First-principles data

Within r2SCAN+rVV10, HfTeS4 (C2/m) is found to have an electron effective mass along b of 0.20 m0, an electron effective mass in a direction tilted 14 degrees from the c axis of 0.45 m0 and a me* at 14° from the (100) plane normal of 3.8 m0. monoclinic AlSe2 (C2/m, No. 12) was studied in r2SCAN+rVV10, where its electron effective mass me* at 33° to [101] equals 0.19 m0, its electron effective mass along b equals 0.47 m0 and its electron effective mass me* at 14° to [10−1] equals 0.53 m0.